Computed values

Crystal & Space group & System & Functional & Remark & Result & experiment \\
\hline
PbGeMo2Te6 & R3 & +2% biaxial strain in the (0001) plane & LDA & - & computed bandgap 0.00 eV & - \\
HfWTa$_{2}$Si$_{4}$ & Pm & - & PET-OMat-S (machine-learned potential) & - & heat of formation -0.42 eV per atom & - \\
Ru$_{5}$Rh & P-3m1 & - & GGA-PBE & - & volume per atom 13.8 A^3/atom & - \\
ordered AlSe$_{0.5}$S$_{0.5}$ & P-6m2 & -2.25% biaxial (0001) strain at constant perpendicular cell length & PBE+D3(BJ) & - & average nearest-neighbor distance 2.358 Å; shortest bond length from Al to its first coordination sphere 2.312 Å; longest center-to-vertex distance in the Al coordination polyhedron 2.568 Å & - \\
Mn$_{2}$AlAs$_{3}$ & P-6m2 & fixed Sc$_{2}$AlAs$_{3}$ cell & GGA-PBEsol & - & computed bandgap 0.00 eV & - \\
ordered Cd$_{0.4}$Hg$_{0.6}$S$_{0.6}$Se$_{0.4}$ & R3m & - & PET-OMAD-S (machine-learned potential) & - & elastic stiffness constant C$_{44}$ 11.29 GPa; Voigt-Reuss-Hill Poisson ratio ν$_{VRH}$ 0.383; polycrystalline P-wave velocity 3.294 km s⁻¹; transverse acoustic velocity v$_{T}$ in polycrystalline form 1.436 km s⁻¹; θ$_{D}$ from elastic constants 162.1 K & - \\
In3PAsSb & Cm & +1.5% biaxial strain in the (001) plane & GGA-PBE & - & strain energy 3.323 meV per atom; ⟨σ$_{∥}$⟩ (tension positive) 1.149 GPa & - \\
InScO$_{3}$ & P3m1 & - & SevenNet-0 (machine-learned potential) & without LO-TO splitting & top zone-centre optical mode 552 cm-1 & - \\
GeSi$_{2}$ & Cm & - & GGA-PBE & - & orientationally averaged effective hole mass (harmonic average) 0.185 m_0 & - \\
Mg3CdZn2O6 & Cm & +1.5% uniaxial strain along [010] & GGA-PBEsol & - & longest center-to-vertex distance in the Zn coordination polyhedron 2.009 Å; average strain perpendicular to the loading direction -0.558 % & - \\
TiNbN$_{2}$ & P4/mmm & - & GGA-PBE & - & heat of formation -1.35 eV per atom & - \\
IrCu$_{2}$NiAl$_{4}$ & Pmm2 & fixed IrPt$_{2}$NiAl$_{4}$ cell & GGA-PBEsol & - & density of states N(E) averaged over approximately E$_{F}$ ± 0.2 eV 0.331 states/eV per atom & - \\
In$_{2}$BN$_{3}$ & Cmc2$_{1}$ & - & PET-OMAD-S+D3(BJ) (machine-learned potential) & without LO-TO splitting & top zone-centre optical mode 874 cm-1 & - \\
SrC2-II & C2/c & -1% uniaxial strain along [001] & PBE0@PBE & - & computed minimum direct energy gap 4.651 eV & - \\
MoCo$_{2}$Al & P4/mmm & fixed TiCo$_{2}$Al cell & r²SCAN & - & density of states N(E) averaged over approximately E$_{F}$ ± 0.2 eV 0.476 states/eV per atom; ⟨v$_{F}$⟩ 2.957 10⁵ m/s; spin polarization near E$_{F}$ 84.02 %; Voigt–Reuss–Hill shear modulus 111.0 GPa; polycrystalline Young's modulus (Hill) 288.8 GPa; elastic stiffness constant C$_{11}$ 433.5 GPa & - \\
Cu2ZnSnS4 & I-4 & +1.5% uniaxial strain along [100] & PET-OMAD-S+D3(BJ) (machine-learned potential) & - & strain energy 0.538 meV per atom; uniaxial stress (tension positive) 0.641 GPa & - \\
AuHO$_{2}$ & - & nanosheet & GGA-PBEsol & doubtful & EA 5.13 eV & - \\
InTiF$_{4}$ & P-43m & - & LDA+U & - & net magnetic moment μ 0.17 μB per atom & - \\
Ga2AlBAs4 & Pm & -1.5% uniaxial strain along [100] & MS2 & - & orientationally averaged effective hole mass (harmonic average) 0.179 m_0 & - \\
ordered Sn$_{0.5}$Ge$_{0.5}$S$_{0.5}$Se$_{1.5}$ & Pm & biaxially strained by +2.4% in the (001) plane & r2SCAN+D3(BJ) & - & computed bandgap 0.00 eV & - \\
AgInO$_{2}$ & R3m & - & revPBE & doubtful: it includes the strain energy of another functional's geometry & heat of formation -0.84 eV per atom & - \\
Ta$_{3}$W$_{3}$N$_{4}$ & P4mm & - & SCAN & - & density of states N(E) averaged over approximately E$_{F}$ ± 0.2 eV 0.269 states/eV per atom & - \\
ordered Sc$_{0.6}$In$_{0.2}$Ga$_{0.2}$N & I4mm & +0.5% strain applied along the [001] axis & r²SCAN & - & computed bandgap 0.83 eV & - \\
MnTe & Cmcm & +1.2% strain applied along the [010] axis & rev-vdW-DF2 & - & density of states N(E) averaged over approximately E$_{F}$ ± 0.4 eV 0.734 states/eV per atom; highest spin moment of any atom 3.435 μ_B & unstrained MnTe (NiAs type, P63/mmc): ordered moment = 5 μB (for Mn) \\
Mg$_{4}$SnSeTe$_{4}$ & R3m & - & PET-OMAD-S (machine-learned potential) & - & heat of formation -0.77 eV per atom & - \\
HfCrC & Pnma & - & r²SCAN & - & density of states N(E) averaged over approximately E$_{F}$ ± 0.4 eV 0.697 states/eV per atom & - \\
rock-salt CaS & - & biaxially strained by -1.5% in the (001) plane & PBE0 & - & computed minimum direct energy gap 4.981 eV & unstrained CaS (Fm-3m): smallest direct gap = 5.3 eV \\
Ba3SiS & P3m1 & at 2 GPa & r²SCAN & - & computed minimum direct energy gap 0.664 eV & - \\
ordered Si$_{0.125}$Ge$_{0.875}$ & P-43m & biaxially strained by +2% in the (110) plane & r²SCAN & - & volume per atom 23.3 A^3/atom & - \\
ordered Mg$_{0.5}$Zn$_{0.5}$SnO$_{2}$ & P4mm & - & PBE+D3(BJ) & - & a 3.879 Å; lattice parameter c 7.766 Å; crystallographic density D$_{x}$ 5.557 g/cm3; average nearest-neighbor distance 2.071 Å & - \\
Ti$_{2}$AlN & P6$_{3}$/mmc & biaxially strained by -1% in the (0001) plane & BLYP & - & density of states N(E) averaged over approximately E$_{F}$ ± 0.2 eV 0.468 states/eV per atom & - \\
WN & P6$_{3}$mc & - & r²SCAN & - & a 2.903 Å; lattice parameter c 6.443 Å; crystallographic density D$_{x}$ 13.97 g/cm3; average nearest-neighbor distance 1.999 Å; shortest bond length from W to its first coordination sphere 1.999 Å; longest center-to-vertex distance in the W coordination polyhedron 2.075 Å & WN (phase not stated): density = 15940 kg/m³ \\